First-principles data

[rev-vdW-DF2 with spin-orbit coupling] 4L-WSe2 in the AbA-BcB-CbC-BcB configuration, anion positions in capital letters, lowest atomic plane first (remark: not checked against measurements): proportion of the conduction-band-edge state localised in layer 1 from the bottom = 30 %, proportion of the conduction-band-edge state localised in layer 2 from the bottom = 42 %, proportion of the conduction-band-edge state localised in layer 3 from the bottom = 18 %, proportion of the conduction-band-edge state localised in layer 4 from the bottom = 10 %
[rev-vdW-DF2 with spin-orbit coupling] AbA/CaC/AcA/CaC-stacked 4-layer MoSe2, anion positions in capital letters, lowest atomic plane first (remark: not checked against measurements): proportion of the conduction-band-edge state localised in layer 1 from the bottom = 10 %, proportion of the conduction-band-edge state localised in layer 2 from the bottom = 36 %, proportion of the conduction-band-edge state localised in layer 3 from the bottom = 38 %, proportion of the conduction-band-edge state localised in layer 4 from the bottom = 17 %
[rev-vdW-DF2 with spin-orbit coupling] 4-layer stack of InSe in AbbA BccB AbbA BaaB stacking, anion positions in capital letters, lowest atomic plane first (remark: not checked against measurements): proportion of the conduction-band-edge state localised in layer 1 from the bottom = 24 %, proportion of the conduction-band-edge state localised in layer 2 from the bottom = 28 %, proportion of the conduction-band-edge state localised in layer 3 from the bottom = 26 %, proportion of the conduction-band-edge state localised in layer 4 from the bottom = 22 %
[HSE06 on r2SCAN+rVV10 geometries] AbA-BcB-AbA-BcB-stacked 4-layer MoS2, anion positions in capital letters, lowest atomic plane first (remark: not checked against measurements): proportion of the conduction-band-edge state localised in layer 1 from the bottom = 0.00 %, proportion of the conduction-band-edge state localised in layer 2 from the bottom = 0.00 %, proportion of the conduction-band-edge state localised in layer 3 from the bottom = 100 %, proportion of the conduction-band-edge state localised in layer 4 from the bottom = 0.00 %